Simulation summary

We ran r2SCAN+rVV10 on C$_{3}$I$_{2}$Sr$_{3}$ (Cmcm) and found that its enthalpy of formation is -0.83 eV/atom.
We ran r2SCAN on Zr5Pt3C (P63/mcm) and found that its enthalpy of formation is -1.01 eV/atom.
We ran r2SCAN+rVV10 on CoSiTe4 (P2/m) and found that its enthalpy of formation is -0.09 eV/atom.
When InOTi (P4/nmm) is calculated with r2SCAN, the enthalpy of formation is -1.54 eV/atom.
We ran r2SCAN+rVV10 on Au$_{2}$CSe (P1) and found that its enthalpy of formation is 0.02 eV/atom.
We ran r2SCAN+U+rVV10 on TiN2O6 (P21) and found that its enthalpy of formation is -1.13 eV/atom.
When Cu$_{4}$FeGa$_{3}$O$_{11}$Rh$_{2}$ (P3m1) is calculated with r2SCAN+U, the enthalpy of formation is -1.36 eV/atom.
When Mn$_{2}$S$_{5}$Sc$_{2}$ (P2/m) is calculated with r2SCAN, the enthalpy of formation is -1.71 eV/atom.